Simulation summary

r²SCAN+rVV10 predicts that N at the Cu(111)/h-BN interface (coherent, 2 BN layers) (most stable interstitial site, one solute atom per 0.66 nm², matched at 1:1 surface cells, rotated by 0°, BN strained by 0.7% and 0.7%) (remark: not checked against measurements; an idealized interface, with no sites tried inside the BN) has a solute segregation energy, referenced to an interstitial site in bulk Cu (negative values favour segregation) of -0.81 eV.
r²SCAN+rVV10 on rescaled r²SCAN geometries gives O bound to the Al vacancy in rhodium aluminide (Pm-3m, No. 221) (O next to 4 Al and 1 Rh, one Rh atom moved from its own site to a site of Al, including the vacancy's formation, O taken from H2O with release of H2, removed Al referred to the pure element) (remark: not checked against measurements) a dissolution energy neglecting zero-point vibrations of 4.62 eV and an impurity solution energy after r2SCAN zero-point correction of 4.38 eV.
PBEsol on r²SCAN geometries predicts that vacancy-assisted silver migration in nickel monoaluminide (Pm-3m, No. 221) (on Al's site, paired with a vacancy of Al) (remark: not checked against measurements) has an impurity–vacancy binding energy (positive if attractive) of 0.24 eV.
HSE06 on r²SCAN geometries predicts that As substituting for Al at the I2 intrinsic stacking fault on (0001) in aluminium nitride (P63mc, No. 186) (charge 0) (remark: not checked against measurements; a lower structure may be missing) has an E_seg at the site nearest the fault plane, negative for binding of -0.457 eV.
r²SCAN-D4//ωB97X-D3(BJ) predicts that gaseous Al(O2CH)2 (name: bis(formato)aluminium) (remark: not checked against measurements) has an IP_vert of 7.75 eV, an IE_ad of 6.24 eV, a vertical electron affinity of 0.46 eV, an EA_ad (rearranged anion structure) of 1.30 eV and a VDE (rearranged anion) of 3.00 eV.
CCSD(T)//PBE0-D3(BJ) predicts that the gas-phase reaction TiCp2HCl → TiCp2 + HCl (remark: not checked against measurements) has a heat of reaction at 298 K (ΔH, negative if exothermic) of 221.5 kJ/mol.
optB88-vdW//rev-vdW-DF2 gives the dissociation step O2(a) → 2 O(a) over Ru(0001) with an adlayer of 5.9 C2H5 per nm² (1.02 nm² cell) (remark: the same calculation in rev-vdW-DF2 missed its lab check on clean surfaces' barriers; no saddle was found on the path) a peak energy of the proposed pathway relative to the adsorbed products at infinite separation of 3.82 eV.
HSE06 on r²SCAN geometries predicts that an O atom (bonded to 3 In and 1 Ga; 3.00 Å from the defect) at an O vacancy holding one H (charge +1; as H on metal; the missing O was bonded to 1 In, 1 Ga and 1 Zn; nearest metals Ga at 1.8 Å, Zn at 1.9 Å, In at 2.2 Å, Zn at 3.2 Å and Ga at 3.2 Å) in amorphous InGaZnO4 (cooled at 270 K/ps) (remark: such values missed their lab check; a learned potential made the glass) has a C_Q(¹⁷O) of -2.63 MHz.
r²SCAN-D4//ωB97X-D3(BJ) gives the gas-phase dissociative ionization e⁻ + TiF2(NMe2)2 → TiF2(NMe2)⁺ + NMe2 + 2 e⁻ (remark: not checked against measurements) a thermochemical threshold at 0 K of 10.45 eV.
r²SCAN predicts that the Si vacancy defect on the Fe2P-type Pd2Si(0001) surface terminated by both Pd and Si atoms (ideal cut, lowest-energy termination) (remark: not checked against measurements; the vibrations may not be converged with the k-points; the crystal distorts easily, so it may depend on the cell; may be far off, as the crystal is nearly unstable) has a HTST prefactor of 36 THz.
transition-state theory on rev-vdW-DF2//r²SCAN+rVV10 predicts that the reaction Mo(MeCp)(CO)2(NO) → Mo(MeCp)(CO)2* + NO* (Mo(MeCp)(CO)2(NO) = dicarbonyl(methylcyclopentadienyl)(nitrosyl)molybdenum) on clean Pt(111) (1.07 nm² cell, gas at 10 Pa) (remark: this method missed its lab check on sticking probabilities; its electronic state is in doubt) has a log10 of the first-order rate constant for reaction of the adsorbed species, in s⁻¹, at 250 °C of 11.3.
B2GP-PLYP-D3(BJ)//ωB97X-D3(BJ) gives gaseous Ir(OH)3 (name: trihydroxoiridium) (remark: not checked against measurements) an IP_vert of 8.87 eV, an IE_ad of 8.72 eV, a vertical electron affinity of 0.29 eV, an adiabatic EA of 1.20 eV and an anion vertical detachment energy of 2.27 eV.